Computed values

With HSE06, we obtain for a neutral iron-on-strontium antisite (Fe(Sr)) in LiSr₂Fe₂N₃ (C2/c, #15) (32-atom cell, from the pure elements) (remark: doubtful: it includes the strain energy of another functional's geometry) a formation energy of 3.41 eV.

With PET-MAD-S 1.6 (machine-learned potential), we obtain for a neutral vacancy on the gallium sublattice (V(Ga)) (site 3 of 3) in Sr₂ZnGa₄Ge₃ (P4̄m2, #115) (30-atom cell, from the pure elements) a formation energy of 0.59 eV.

With MACE-MPA-0 (machine-learned potential), we obtain for a neutral vacancy on the oxygen sublattice (V(O)) in Cu₇BiO₁₂ (Im3̄, #204) (40-atom cell, from the pure elements) a formation energy of 0.77 eV.

Calculations on a neutral vacancy on the cadmium sublattice (V(Cd)) (site 3 of 5) in PbCd₅S₃Se₃ (Cm, #8) (36-atom cell, from the pure elements) with MACE-MPA-0 (machine-learned potential) yield a formation energy of 2.00 eV.

Calculations on a neutral vacancy on the oxygen sublattice (V(O)) (5-fold site) in LaCuO₃ (Imma, #74) (40-atom cell, from the pure elements) with PBEsol yield a formation energy of 1.29 eV.

With r2SCAN+SOC, we obtain for a neutral Sc vacancy (next to 5 As and 1 Se) in Sc5As4Se (I4/m) (30-atom cell, from the pure elements) (remark: doubtful: it includes the strain energy of another functional's geometry) a formation energy of 4.08 eV.

Calculations on a neutral niobium-on-hafnium antisite (Nb(Hf)) (site 1 of 2) in HfNbN₂ (P6̄m2, #187) (48-atom cell, from the pure elements) with PBEsol yield a formation energy of 0.98 eV.

With PET-MAD-S 1.6 (machine-learned potential), we obtain for a neutral N interstitial in Ti3Nb2Al2C3 (R-3m) (40-atom cell, from the pure elements) a formation energy of -0.90 eV.

With HSE06, we obtain for a neutral vacancy on the copper sublattice (V(Cu)) (next to 1 Ag, 3 Au, 2 Cu and 4 Sn) in AgAu₃Cu₂Sn₂ (Pm, #6) (32-atom cell, from the pure elements) (remark: doubtful: it includes the strain energy of another functional's geometry) a formation energy of 0.28 eV.

With LDA, we obtain for a neutral lead-on-sulfur antisite (Pb(S)) in PbCd₃SSe₃ (Pmm2, #25) (32-atom cell, from the pure elements) (remark: doubtful: it includes the strain energy of another functional's geometry) a formation energy of 2.56 eV.

Calculations on a neutral vacancy on the gallium sublattice (V(Ga)) (13-fold site) in BaRhPt₂Ga₄ (R3̄m, #166) (32-atom cell, from the pure elements) with PET-OMAD-S (machine-learned potential) yield a formation energy of 1.42 eV.

With PBEsol, we obtain for a neutral Al interstitial in AgAl6 (R-3m) (28-atom cell, Ag-rich) a formation energy of 3.56 eV.

Calculations on a neutral vacancy on the rhodium sublattice (V(Rh)) in RhCoAl₂ (Fm3̄m, #225) (32-atom cell, from the pure elements) with r2SCAN yield a formation energy of 2.37 eV.

With SOGGA, we obtain for a neutral Sc interstitial in Sc3Cu6Ga5 (C2/m) (28-atom cell, from the pure elements) (remark: doubtful: it includes the strain energy of another functional's geometry) a formation energy of 0.46 eV.

With HSE06, we obtain for a neutral vacancy on the platinum sublattice (V(Pt)) in Sc₄PtAu₃ (Pmmm, #47) (32-atom cell, from the pure elements) (remark: doubtful: it includes the strain energy of another functional's geometry) a formation energy of 2.80 eV.

With r2SCAN, we obtain for a neutral vacancy on the titanium sublattice (v(Ti)) in TiV₂ (Fd3̄m, #227) (24-atom cell, Ti-rich) a formation energy of 3.00 eV.

With r2SCAN+rVV10, we obtain for a neutral O vacancy (4-fold site) in BaMnS2O8 (R-3) (36-atom cell, from the pure elements) (remark: doubtful: it includes the strain energy of another functional's geometry) a formation energy of 3.30 eV.

Calculations on a neutral Al vacancy (next to 4 Al, 6 Co and 4 Cu) in Co3CuAl2 (P4mm) (24-atom cell, from the pure elements) with r2SCAN (remark: doubtful: it includes the strain energy of another functional's geometry) yield a formation energy of 2.34 eV.

With OFR2, we obtain for a neutral indium-on-scandium antisite (In(Sc)) (site 3 of 3) in Sc₃InGa₂N₆ (Amm2, #38) (24-atom cell, from the pure elements) (remark: doubtful: it includes the strain energy of another functional's geometry) a formation energy of 4.31 eV.

With HSE06, we obtain for a neutral iron-on-gallium antisite (Fe(Ga)) (next to 1 Fe, 1 Ga and 2 Ir) in Y₂FeIrGa₄ (Amm2, #38) (32-atom cell, from the pure elements) (remark: not the ground state; doubtful: it includes the strain energy of another functional's geometry) a formation energy of 0.82 eV.

Calculations on a neutral manganese-on-platinum antisite (Mn(Pt)) in MnPtCu₂ (P4/mmm, #123) (32-atom cell, from the pure elements) with LDA yield a formation energy of 1.87 eV.

Calculations on a neutral In vacancy in MgZr4InC2 (P-6m2) (32-atom cell, from the pure elements) with PBEsol yield a formation energy of 2.67 eV.

Calculations on a neutral vacancy on the tellurium sublattice (V(Te)) (next to 5 Pb and 1 Sr) in SrPb₃Te₄ (Cmmm, #65) (32-atom cell, from the pure elements) with WC (remark: doubtful: it includes the strain energy of another functional's geometry) yield a formation energy of 2.60 eV.

Calculations on a neutral vacancy on the oxygen sublattice (v(O)) (site 1 of 2) in Ti₂VO₆ (P4₂/mnm, #136) (36-atom cell, from the pure elements) with r2SCAN (remark: doubtful: it includes the strain energy of another functional's geometry) yield a formation energy of 3.49 eV.

Calculations on a neutral vacancy on the zirconium sublattice (V(Zr)) (11-fold site) in Zr₂Ge (P31m, #157) (27-atom cell, Ge-rich) with AM05 (remark: doubtful: it includes the strain energy of another functional's geometry) yield a formation energy of 2.64 eV.

Calculations on the neutral strontium self-interstitial (Srᵢ) in SrPtCuZn (R3m, #160) (32-atom cell, from the pure elements) with r2SCAN yield a formation energy of 1.97 eV.

Calculations on the neutral chlorine self-interstitial (Clᵢ) in CsFeCl₄ (Pnma, #62) (24-atom cell, from the pure elements) with r2SCAN+rVV10 (remark: doubtful: it includes the strain energy of another functional's geometry) yield a formation energy of 0.24 eV.

Calculations on a neutral vacancy on the rubidium sublattice (V(Rb)) in Rb₂LiTiCl₆ (P3̄m1, #164) (30-atom cell, from the pure elements) with BEEF-vdW (remark: doubtful: it includes the strain energy of another functional's geometry) yield a formation energy of 2.92 eV.

Calculations on a neutral vacancy on the hafnium sublattice (V(Hf)) in FeB-type HfSi (Pnma, #62) (32-atom cell, Si-rich) with PBEsol yield a formation energy of 1.96 eV.

Calculations on a neutral phosphorus-on-nitrogen antisite (P(N)) (site 2 of 4) in GaAl₅N₄P₂ (P3m1, #156) (36-atom cell, from the pure elements) with PBEsol yield a formation energy of 1.90 eV.

Calculations on a neutral vacancy on the arsenic sublattice (V(As)) in BeSnPAs (Cc, #9) (32-atom cell, from the pure elements) with PET-OMAD-S (machine-learned potential) yield a formation energy of 1.84 eV.

With PBEsol, we obtain for a neutral vacancy on the sulfur sublattice (V(S)) (next to 4 Hg) in CdHg₂S₃ (I4̄m2, #119) (30-atom cell, from the pure elements) a formation energy of 1.49 eV.